Calculated properties

r²SCAN+rVV10 gives Cs2SbH [Cmcm] a volume of 38 Å³ per atom.